Task: estimate the G0W0 with spin-orbit coupling result for ZnAl2GeN4 (I-42m).
Answer: calculated energy band gap 4.6 eV

Q: What does an optimally tuned hybrid (PBE-based, with a spin-orbit correction) give for tetragonal LaN4PZn2 (I-42m, no. 121)?
A: The calculated optimally tuned hybrid-functional separation between the lowest direct gap and the fundamental gap is 0.54 eV.

Task: estimate the r2SCAN meta-GGA result for rhombohedral scandium chromite (R-3, no. 148).
Answer: shear modulus 94 GPa and Young's modulus E 244 GPa

Q: What does r2SCAN meta-GGA give for a neutral copper vacancy (V(Cu)) in orthorhombic Cu2MgS4Si (Pmn21, no. 31)?
A: The change in total supercell magnetisation on introducing a vacancy is 0.00 Bohr magnetons.